Task: estimate the r2SCAN meta-GGA result for Co2AlB2 (space group Cmmm).
Answer: highest vibration at Γ, without the longitudinal shift 872 cm⁻¹, lowest optical vibration 173 cm⁻¹ and root-mean-square frequency of the vibrations 417 cm⁻¹

Task: estimate the r2SCAN meta-GGA result for Hf3SiO8 (space group I-42m).
Answer: highest vibration at Γ, without the longitudinal shift 856 cm⁻¹, strongest Raman line between 120 and 400 cm⁻¹ 364 cm⁻¹, scattering efficiency of the strongest Raman line between 120 and 400 cm⁻¹ 58.1 10⁻⁹ per cm and steradian, share of the strongest Raman line between 120 and 400 cm⁻¹ in the spectrum's area 22 % and scattering efficiency of all the Raman lines between 120 and 400 cm⁻¹, longitudinal ones aside 84.1 10⁻⁹ per cm and steradian

Task: estimate the r2SCAN meta-GGA result for NaPd3Hg5 (space group P6/mmm).
Answer: highest vibration at Γ, without the longitudinal shift 215 cm⁻¹ and lowest optical vibration -12 cm⁻¹

Q: What does r2SCAN meta-GGA give for La3Lu5Pd4 (space group Pmm2)?
A: The highest vibration at Γ, without the longitudinal shift is 164 cm⁻¹, the lowest optical vibration is 26 cm⁻¹ and the frequency of La in step with its own copies is 65 cm⁻¹.

Task: estimate the r2SCAN+rVV10 result for CsZnScS3 (space group Pnma).
Answer: highest vibration at Γ, without the longitudinal shift 372 cm⁻¹, share of the strongest infrared line in the strength of all 32 %, strength of the strongest infrared line 781 km/mol per formula unit and strength per volume of all the infrared lines 15.74 km/mol per Å³

Q: What does r2SCAN meta-GGA give for CaB2O4 (space group P21)?
A: The highest vibration at Γ, without the longitudinal shift is 1158 cm⁻¹, the share of the strongest infrared line between 770 and 1250 cm⁻¹ in the strength of all is 9 %, the strength of the strongest infrared line between 770 and 1250 cm⁻¹ is 643 km/mol per formula unit, the strength per volume of all the infrared lines between 770 and 1250 cm⁻¹ is 67.05 km/mol per Å³ and the strongest infrared line between 770 and 1250 cm⁻¹ is 860 cm⁻¹.

Q: What does r2SCAN+U give for AgCuRh2O4 (space group R-3m)?
A: The highest vibration at Γ, without the longitudinal shift is 693 cm⁻¹, the share of the strongest infrared line in the strength of all is 77 %, the strength of the strongest infrared line is 2460 km/mol per formula unit, the strength per volume of all the infrared lines is 32.41 km/mol per Å³ and the frequency of the strongest infrared line is 562 cm⁻¹.

Q: What does r2SCAN meta-GGA give for alpha-AlAsO4?
A: The highest vibration at Γ, without the longitudinal shift is 1028 cm⁻¹, the strongest Raman line between 120 and 400 cm⁻¹ is 224 cm⁻¹, the scattering efficiency of the strongest Raman line between 120 and 400 cm⁻¹ is 27.4 10⁻⁹ per cm and steradian, the share of the strongest Raman line between 120 and 400 cm⁻¹ in the spectrum's area is 11 % and the scattering efficiency of all the Raman lines between 120 and 400 cm⁻¹, longitudinal ones aside is 78.8 10⁻⁹ per cm and steradian.